1. cubic AlFe₂Ge (space group Fm-3m, No. 225): DFT-HSE06 calculated E_g 0.0 eV